Calculated properties

NbFe2Al (space group P4/mmm)
functional: HSE
formation energy per atom: 0.19 eV/atom

ScZnGaO4 (space group R3m), biaxially strained by +1.2% in the (0001) plane
functional: PET-OMAD-S+D3(BJ) (machine-learned potential)
E(ε) − E(0): 2.926 meV atom⁻¹
average in-plane stress (tensile positive): 3.434 GPa

Ba3Mg2Cu2Bi4 (space group P-3m1), ε_biax = +2% in the (0001) plane, all other strains zero
functional: B1WC
remark: doubtful: the run may have ended in a false, metastable or unconverged electronic or spin state
calculated E_gap: 0.35 eV

RbCaSbBr6 (space group P-31c)
functional: GGA-PBEsol
atomic volume: 38.4 Å3/atom